DFT results

Q: What does PET-MAD-S 1.6 (machine-learned potential) give for CuAu-I ordered InGaAs2 (space group P-4m2) (-1.5% uniaxial strain along [110])?
A: The lowest zone-centre optic mode frequency (negative when imaginary) is 64.74 cm⁻¹.